Calculated properties

PbHg2O4 [No. 12], temperature: 300 by HSE06 hybrid DFT → c-axis κ_l at T = 300 K obtained by solving the BTE at the HSE06 level 4.09 W/(m K)
ordered Sr0.25Ca0.75O [No. 12], temperature: 300 by HSE06 hybrid DFT → c-axis κ_l at T = 300 K obtained by solving the BTE at the HSE06 level 6.34 W/(m K)
X2-Sc2SiO5 [C2/c], temperature: 300 by HSE06 hybrid DFT → c-axis κ_l at T = 300 K obtained by solving the BTE at the HSE06 level 3.08 W/(m K); vs observed: thermal conductivity = 7.5 W/(m K) (monoclinic C2/c, single crystal, 303 K, undoped)
Mg6GeO8 [No. 225], temperature: 300 by HSE06 hybrid DFT → c-axis κ_l at T = 300 K obtained by solving the BTE at the HSE06 level 13.79 W/(m K)
GaAl2P3 [Imm2], temperature: 300, grain: 20 by HSE06 hybrid DFT → c-axis κ_l at T = 300 K obtained by solving the BTE at the HSE06 level 42.71 W/(m K)
BaY2O4 (barium yttrium oxide) [No. 62], temperature: 300 by HSE06 hybrid DFT → c-axis κ_l at T = 300 K obtained by solving the BTE at the HSE06 level 3.09 W/(m K); vs observed: thermal conductivity = 3.1 W/(m K) (orthorhombic, 298 K)
cubic Sc2O3 [Ia-3], temperature: 300 by HSE06 hybrid DFT → c-axis κ_l at T = 300 K obtained by solving the BTE at the HSE06 level 14.20 W/(m K); vs observed: thermal conductivity = 18 W/(m K) (single crystal, undoped)
ordered Hg0.5Zn0.5S [No. 160], temperature: 300 by HSE06+D3 → c-axis κ_l at T = 300 K obtained by solving the BTE at the HSE06 level 2.03 W/(m K)
SrZn2O3 [No. 36], temperature: 300, grain: 20 by HSE06 hybrid DFT → c-axis κ_l at T = 300 K obtained by solving the BTE at the HSE06 level 6.51 W/(m K)
MgCN2 (magnesium cyanamide) [No. 166], temperature: 300 by HSE06 hybrid DFT → c-axis κ_l at T = 300 K obtained by solving the BTE at the HSE06 level 26.03 W/(m K)
Cu2CdIn2Se5 [No. 20], temperature: 300 by HSE06 hybrid DFT → c-axis κ_l at T = 300 K obtained by solving the BTE at the HSE06 level 5.16 W/(m K)